perovskite SrZrO3, (110) film at 0% biaxial strain, space group P-1
functional: DFT-PBEsol
remark: not checked against measurements
elastic strain energy relative to the stress-free state: 0.8 meV per formula unit
average in-plane stress (tensile positive): -0.1 GPa

gaseous WOCl4(OMe2), name: tetrachloro(dimethyl ether)oxotungsten
functional: binary-encounter-Bethe (BEB) theory on Hartree-Fock orbitals with an ωB97M-V threshold
remark: not checked against measurements; Hartree-Fock's electronic state may differ from DFT's
electron-impact ionization rate constant (Maxwellian EEDF, T_e = 2 eV): 2.6e-16 m³/s
electron-impact ionization rate constant (Maxwellian EEDF, T_e = 3 eV): 2.9e-15 m³/s
electron-impact ionization rate constant (Maxwellian EEDF, T_e = 5 eV): 2.3e-14 m³/s
electron-impact ionization rate constant (Maxwellian EEDF, T_e = 10 eV): 1.4e-13 m³/s

the gas-phase dissociation ZrCl(NH2) → Zr(NH2) + Cl
functional: CCSD(T)//ωB97X-D3(BJ)
remark: not checked against measurements; a ground state's spin is unsure
bond dissociation energy (BDE) at 0 K: 5.03 eV

single Co adatom at a square-microfacet (A-type) step on the Ni(111) surface
functional: transition-state theory on r2SCAN+rVV10 with RPBE's prefactor
remark: this method missed its lab check on barriers; the prefactor is assumed, and may be tenfold off
exchange rate per path for step descent at 25 °C: 520000 s⁻¹
exchange rate per path for step descent at 100 °C: 1.1e+07 s⁻¹
exchange rate per path for step descent at 250 °C: 3.8e+08 s⁻¹
exchange rate per path for step descent at 400 °C: 2.7e+09 s⁻¹

the gas-phase dissociation ZrCpMe → ZrMe + Cp
functional: CCSD(T)//ωB97X-D3(BJ)
remark: not checked against measurements; a ground state's spin is unsure; spin-contaminated
bond dissociation energy (BDE) at 0 K: 4.61 eV

slab of Si0.5Ge0.5(100) with OH and H bonded to the Si and Ge atoms of each dimer, respectively, on alternating sides of the row, etch step (*Ge)(*GeH)(*Si)Si(OH) + HBr(g) → (*Ge)(*GeH)(*Si)SiBr + H2O(g) (HBr replacing OH), 1.22 nm² surface cell, reaction at Si breaking its 1.66 Å bond, initial-state bond distances 1.66 Å (O), 2.36 Å (Si), 2.40 Å (Ge) and 2.47 Å (Ge)
functional: r2SCAN+rVV10
remark: one random arrangement of the alloy
ZPE correction to the activation energy from the adsorbed state: 0.09 eV
zero-point energy difference, transition state minus isolated reactants: 0.14 eV
ZPE correction to the reactant adsorption energy: 0.05 eV
ΔE_ZPE (separated reactants → separated products): 0.07 eV

polar orthorhombic (Pca21) ZrO2 with Sr on 3.12% of the cation sites and compensating vacancies on 1.56% of the O sites, (111) film at +3% biaxial strain, one quasi-random Zr31SrO63 cell, uniform polarization reversal with oxygen crossing the cation planes, through Pbcm
functional: DFT (LDA)
remark: not checked against measurements
ferroelectric switching barrier: 153.1 meV per formula unit
energy difference between the reversed and initial states at fixed dopant positions: -2.7 meV per formula unit
c-axis spontaneous polarization, half the polarization change on switching: 79.8 μC/cm2

clean TiN(100), reaction SiH2I2 → SiH2I* + I*, 1.16 nm² slab cell, gas phase at 10 Pa
functional: transition-state theory on optB88-vdW//r2SCAN+rVV10
remark: r2SCAN+rVV10 missed its lab check on sticking probabilities; no saddle was found; the product can fall back, so it assumes a further step that takes 1 s
log10 of the net turnover frequency in s⁻¹ at 150 °C, neglecting competing reactions: -1.5
log10 of the net turnover frequency in s⁻¹ at 250 °C, neglecting competing reactions: -1.3
log10 of the net turnover frequency in s⁻¹ at 350 °C, neglecting competing reactions: -1.2
log10 of the net turnover frequency in s⁻¹ at 450 °C, neglecting competing reactions: -1.1